Within r2SCAN meta-GGA, Mg2Pt9Au (space group P4/mmm) is found to have a bulk modulus of 216 GPa.
Within r2SCAN meta-GGA, SnZnZr$_4$ (space group P4/mcc) is found to have a bulk modulus of 107 GPa.
CrTaTe₄ (chromium tantalum telluride) (space group C2/m, monoclinic) was studied in r2SCAN+rVV10, where its bulk modulus equals 30 GPa.
AgNiO$_5$As (space group P$\bar{1}$) was studied in r2SCAN+U, where its bulk modulus equals 76 GPa.
Within r2SCAN meta-GGA, NdPt (space group Pnma) is found to have a bulk modulus of 101 GPa.
Within r2SCAN meta-GGA, TaPtGa (space group F-43m) is found to have a bulk modulus of 194 GPa.
Within r2SCAN meta-GGA, Ru$_2$Dy$_2$O$_7$ (space group Fd$\bar{3}$m) is found to have a bulk modulus of 213 GPa.
TiVSn (space group I4/mmm) was studied in r2SCAN meta-GGA, where its bulk modulus equals 106 GPa.